Calculated properties

compound; space group; system; theory; remark; result
anatase TiO2 with 7 Ge for Ti in 8 formula units; -; one quasi-random cell, stress-free, space group P-42m, the ideal anatase cell's axes a ≤ b; PBEsol on r2SCAN+rVV10 geometries; this method missed its lab check; "electronic dielectric constant along a 4.28; high-frequency dielectric constant along b 4.28; optical permittivity ε∞ along c 4.34"
w-ZnO with a 180° domain wall on (21-30); -; IDB* wall with one kink per 2.5 unit cells, moving by kink propagation, +2% biaxial strain in the basal plane; PBEsol; not checked against measurements; "areal energy density of the domain wall 157.9 mJ/m²; ΔE‡ for a one-step displacement of the whole domain wall, per wall area 64.7 mJ/m²; difference in polarization between the domains on either side of the wall 153.9 μC/cm2"
beta-gallium oxide; C2/m, No. 12; point defect Fe_Ga, charge +1, spin 2, on the Ga site with 6 O at a mean 2.00 Å, about C1 symmetry, nucleus: Ga with 4 O at 1.82 to 1.90 Å, 3.32 Å from the atom with the most spin; r2SCAN on HSE06 geometries; "the ground state is unsure; the isotropic part lacks core polarization; in a test radical the isotropic part was over 25% off the all-electron value"; "⁶⁹Ga isotropic hyperfine coupling 8.34 MHz; dipolar hyperfine coupling T(⁶⁹Ga) (A∥ = A_iso + 2T) 1.00 MHz"
reactant complex of the gas-phase oxidative addition MoCp2 + Si2H6 → Mo(SiH3)2Cp2; -; multiplicity = 3; PW6B95-D3(BJ)//ωB97X-D3(BJ); not checked against measurements; H − H(separated reactants) at 298 K -18.3 kJ/mol
substitutionally doped 2H-WS2 (P63/mmc, As on S, site fraction 6.25%, N_As = 2.3×10²¹ cm⁻³); -; ordered uncharged dopants in a bulk layered crystal, r2SCAN+rVV10-optimized lattice of the undoped material, spin-orbit effects ignored; LAK on r2SCAN+rVV10 geometries; the same calculation in HSE06 missed its lab check; "optical mass for E ∥ c in the rigid-band model of the undoped crystal at matched hole density 1.09 m₀; optical mass m*_opt normal to c (undoped host, rigid bands, same hole concentration) 0.764 m₀"
P63mc ZnO containing 2.6×10²¹ cm⁻³ of H_O substitutional defects (6.25% of O sites); -; non-SOC calculation, ordered array of charge-neutral dopants, undoped r2SCAN cell parameters, dopant point group 3m; HSE06 on r2SCAN geometries; "not checked against measurements; another form is close in energy, and other methods may prefer it"; Fermi level relative to the conduction band minimum of the undoped host at the same electron concentration with a jellium background 1.854 eV
formation of RuH2(C6H6) from Ru(C6H6) and H2 by gas-phase oxidative addition; -; -; PW6B95-D3(BJ)//ωB97X-D3(BJ) (ωB97X-V for some structures); the same calculation in ωB97M-V missed its lab check on transition metals' reaction enthalpies; enthalpy change of the reaction at 298 K -119.1 kJ/mol
decomposition of adsorbed (CH3)2NNH2 to adsorbed N(CH3)2 and adsorbed NH2 on the W(110) surface; -; -; rev-vdW-DF2; this method missed its lab check; "activation energy from the adsorbed reactant 0.29 eV; TS energy vs. gas-phase reactant -1.59 eV"
wz-ZnO with a cation-site Be concentration of 33.3%; -; cell relaxed to zero stress, single Zn32Be16O48 SQS, all units switched together via the layered hexagonal phase; LDA; not checked against measurements; "polarization reversal barrier 222.8 meV per formula unit; reaction energy of polarization switching, E_final − E_initial, without dopant rearrangement -1.0 meV per formula unit; Psp (half the switching charge along c) 98.9 μC/cm2"
clean (111) facet of Cu; -; "reaction [C4H9S]* + Si2Cl6 → Cl* + [C4H9S]Si(SiCl3)Cl2 at a full inhibitor layer of butanethiol (bound by BuSH → C4H9S* + ½ H2; 6.1 per nm²), in-plane cell area 1.48 nm²"; rev-vdW-DF2//r2SCAN+rVV10; "not checked against measurements; a surface atom is drawn up, over an unknown barrier; an inhibitor lifts off the surface, over an unknown barrier; from a constrained structure, not a true saddle"; "saddle-point energy relative to the isolated reactants 2.60 eV; activation barrier from the adsorbed state 2.94 eV"
CH3F on MnP-type RhSi(011), Si-terminated, in the b < a < c axis setting; -; -; rev-vdW-DF2; -; "change in zero-point energy upon adsorption 0.02 eV; net Bader charge of the adsorbate -0.03 e; work function shift on adsorption at 1 adsorbate per 1.58 nm² -0.35 eV; ω_max of the adsorbate (harmonic) 3072 1/cm"
4H-SiC(0001), with one H on each top Si atom, after adsorbing 6.1 HCl per nm²; -; removal of one surface atom as SiHCl2(g), 0.98 nm² slab cell; RPBE//r2SCAN+rVV10; "not checked against measurements; a rebuilt layer, which a real surface needn't reach; an upper bound; on the hexagonally stacked one of this polytype's two terraces"; E_rem, lowest value among the sites found, any ligands sourced from the surface 1.62 eV
OH* on rutile SnO2(110) fluorinated with 4.7 on-top and 4.7 bridging F per nm²; -; intact molecule, surface coverage 0.78 nm^-2; r2SCAN+rVV10; -; "surface deformation energy 0.62 eV; ΔE_def of the adsorbate 0.01 eV; interaction energy of the deformed adsorbate and surface -1.26 eV; non-local dispersion part of the adsorption energy -0.14 eV; change in zero-point energy upon adsorption 0.10 eV; ω_max of the adsorbate (harmonic) 3285 1/cm"
LaF⁻ formation by electron attachment to gas-phase LaF2 with loss of a neutral fluorine atom; -; -; ωB97M-V//ωB97X-D3(BJ); not checked against measurements; 0 K thermochemical threshold energy 5.95 eV
dissociative electron attachment to gas-phase Ta(SiH3)Cl4 producing TaCl4⁻ and SiH3; -; -; ωB97M-V//ωB97X-D3(BJ); "not checked against measurements; a ground state's spin is unsure"; 0 K thermochemical threshold energy -0.07 eV
isolated Mo adatom on a pseudomorphic Ru monolayer on Rh(111); -; -; PBEsol; the added element's arrangement is assumed; "shortest distance to an Ru atom at the most stable adsorption site 2.32 Å; adsorption height at the most stable site, measured from the clean surface's topmost atom 1.68 Å; Bader charge at the most stable site 0.52 e; unsigned Hirshfeld spin moment of the adatom in its ground-state adsorption site 0.00 μ_B; energy in the hcp hollow less that in the fcc hollow -0.364 eV"
Cu2O(100) model of the Cu native oxide, with 5.6 bridging OH sites per nm²; -; "tricarbonyl(trimethylenemethane)ruthenium adsorbed on a full inhibitor layer of (dimethylamino)trimethylsilane (bound by SiMe3(NMe2) + H* → SiC3H9* + C2H7N; 2.8 per nm²), in-plane cell area 1.43 nm²"; optB88-vdW//r2SCAN+rVV10; not checked against measurements; adsorption energy of the intact molecule, negative when bound -0.45 eV
zirconium diboride (ZrB2); P6/mmm, No. 191; point defect Co_B; r2SCAN; -; "q_Bader(Co) -0.96 e; Co site moment, m(Co) 0.0 μ_B; V_rel 8.9 Å^3; minimum Co-B distance 1.94 Å"
Hf0.5Zr0.5O2 in the polar orthorhombic Pca2_1 structure with La replacing 6.25% and Al replacing 6.25% of the cations, charge-balanced by vacancies on 3.12% of the O sites; -; zero external stress, one Hf14Zr14La2Al2O62 SQS supercell, one domain, index 1 for the long axis and 3 for the polar axis, pointing along P relative to fluorite; r2SCAN+rVV10; "not checked against measurements; the polar phase is strongly distorted"; "elastic stiffness coefficient c44 (Voigt notation) 58 GPa; elastic stiffness coefficient c55 (Voigt notation) 50 GPa; elastic stiffness coefficient c66 (Voigt notation) 72 GPa"
Ni5Al3; Cmmm, No. 65; Ni-rich by 0.2 at.%, lattice parameter a smaller than b; RPBE + dilute-defect thermodynamics; "the same calculation in r2SCAN missed its lab check on diffusion in compounds; a lower path may exist"; "effective diffusion activation energy along [100] at 300 °C, Al vacancy mechanism, sum of formation and migration energies 3.25 eV; total effective activation energy Qa for diffusion parallel to the a axis by the Al antisite/vacancy defect pair at 300 °C, sum of formation and migration terms 3.85 eV; Q_eff for a-axis diffusion via divacancies at 300 °C, E_f + Em 3.48 eV; total effective diffusion barrier (formation + migration) for Al_i along [100] at 300 °C 4.75 eV"
an isolated pair of neutral As and Br atoms; -; lowest electronic state found, spin-unrestricted; scalar-relativistic Hartree-Fock; unlike r2SCAN's; twice the total spin projection (2S_z) at 0.5 Å 4
reaction C2H4* → 2 CH2* on Si-terminated ZrSi2(021) (axes c < a < b); -; -; harmonic transition-state theory on optB88-vdW//rev-vdW-DF2; the same calculation in rev-vdW-DF2 missed its lab check on barriers; "decadic logarithm of the forward rate coefficient in s⁻¹ at 200 °C 6.1; decadic logarithm of the forward rate coefficient in s⁻¹ at 300 °C 7.3; decadic logarithm of the forward rate coefficient in s⁻¹ at 400 °C 8.2; log10 of the reverse rate constant in s⁻¹ at 300 °C, per site at unit coverages 4.5; log10 of the probability of reaction per surface impingement from the gas at 300 °C -0.2"
underdense amorphous InGaZnO4 of density 5.53 g/cm³; -; O atom (bonded to 1 In, 1 Ga and 1 Zn at 1.83 to 2.18 Å), pristine structure from quench run 3; LAK on r2SCAN geometries; "such values missed their lab check; a learned potential made the glass"; ¹⁷O quadrupole coupling C_Q (eQV_zz/h) 4.10 MHz
the gas-phase dissociative electron attachment e⁻ + SbO(OH) → Sb(OH) + O⁻; -; -; ωB97M-V//ωB97X-D3(BJ); not checked against measurements; 0 K thermochemical threshold energy 3.24 eV
gas-phase dissociation BH2Me → BH2 + CH3; -; -; CCSD(T)//ωB97X-D3(BJ); not checked against measurements; bond dissociation energy (BDE) at 0 K 4.46 eV
oxygen vacancy in amorphous In–Ga–Zn–O (In:Ga:Zn = 3:1:2); -; 168-atom supercell, sample 4, EF at the CBM, referenced to ½O2; HSE06; "a learned potential made the glass; not checked against measurements; corrected for the glass's own relaxation"; sum of the lowest formation energy and the long-range migration barrier, charge +2 3.01 eV
a-SiO2 (4.1 OH/nm²); -; "reaction Ru(tmm)(CO)3 → Ru(tmm)(CO)2* + CO (Ru(tmm)(CO)3 = tricarbonyl(trimethylenemethane)ruthenium) at a full inhibitor layer of benzotriazole (bound by benzotriazole + OH* → C6H4N3* + H2O; 2.1 per nm²), in-plane cell area 1.45 nm²"; HSE06-D3(BJ)//r2SCAN+rVV10; "not checked against measurements; an unconfirmed saddle; one patch of a glass that a learned potential made; the slab has a lower form"; "saddle-point energy relative to the isolated reactants 1.42 eV; activation barrier from the adsorbed state 2.26 eV; inhibitor-induced shift in transition-state energy (inhibited minus uninhibited surface, each at its best site) 0.48 eV"
rhombohedral Bi2Te3; R-3m; Ga on Bi's site; r2SCAN+rVV10 with HSE06 band edges; "a further charge may be stable; a charge may not be stable; this method missed its lab check"; "highest stable charge q 0.00 e; lowest stable net charge -2 e"
the gas-phase reaction Sb(SiMe3)Cl2 → SbCl2 + SiMe3; -; -; PBE0-D3(BJ); -; "enthalpy of bond dissociation at 298 K 242.6 kJ/mol; entropy of reaction at 298 K and 1 bar 175 J/(mol K)"
gaseous Pd(PF3)2⁻; -; doublet, anion of: bis(trifluorophosphine)palladium; ωB97X-D3(BJ); -; "Hirshfeld charge of the palladium atom 0.01 e; Hirshfeld charge on each trifluorophosphine ligand -0.51 e; Hirshfeld spin population on the Pd atom 0.29; Hirshfeld spin population on each trifluorophosphine ligand 0.35"
pseudomorphic Mo overlayer on single-layer MoS2; -; -; PBEsol; the same calculation in r2SCAN+rVV10 missed its lab check on wetting; "layer 1 addition energy per atom, relative to the equilibrium bulk metal (negative: wets) 2.36 eV; energy cost per atom of growing monolayer 2 from strain-free bulk metal 0.14 eV; energy cost per atom of growing monolayer 3 from strain-free bulk metal 0.42 eV; surface energy change Δγ at 1 ML, with the film metal referenced to its bulk 4.42 J/m²; Eb(1 ML) = (E_slab + N E_atom − EML/slab)/N 4.76 eV"
Cu on Al(111) in pseudomorphic registry; -; -; PBEsol; the same calculation in r2SCAN+rVV10 missed its lab check on wetting; "layer 1 addition energy per atom, relative to the equilibrium bulk metal (negative: wets) 0.23 eV; energy cost per atom of growing monolayer 2 from strain-free bulk metal 0.20 eV; energy cost per atom of growing monolayer 3 from strain-free bulk metal 0.21 eV; surface energy change Δγ at 1 ML, with the film metal referenced to its bulk 0.52 J/m²; Eb(1 ML) = (E_slab + N E_atom − EML/slab)/N 3.85 eV; energy per atom to bury the first monolayer beneath the top substrate layer -0.35 eV"